crystal	symmetry	case	functional	result
triclinic C3H5N9	P-1	-	GW (G0W0@HSE06)	calculated band gap 6.74 eV
monoclinic Ge3Sn2SeTe4	Cm	-	PET-OMat-S (machine-learned potential)	shear modulus (Hill average) 16.37 GPa; Young's modulus (Hill average) 41.36 GPa; Poisson's ratio (Hill average) 0.263; longitudinal speed of sound in a polycrystal 2.947 km/s; transverse speed of sound in a polycrystal 1.670 km/s; elastic Debye temperature 178.8 K
tetragonal Y2BiO2	I4/mmm	uniaxial strain ε = +1.2% along [100]	r²SCAN	volume 20.2 Å³/atom
FeCoPtNi	P2/m	-	EAM (force field)	lowest optical phonon at the zone centre (negative if imaginary) 73.37 cm⁻¹